Formula  Space group  Functional  Calculated Eg [eV]
Li8Mg48Sc7GaO64  I4/mmm  r²SCAN  4.77